Simulation summary

PBEsol predicts that titanium(III) oxyfluoride (P4$_{1}$2$_{1}$2) (lattice fixed to that of VOF) has a magnetic moment of 0.33 μB per atom.
TM predicts that Ti$_{3}$Se$_{4}$ (titanium selenide) (C2/m) (under 4 GPa) (remark: doubtful) has a magnetic moment of 0.04 μB per atom.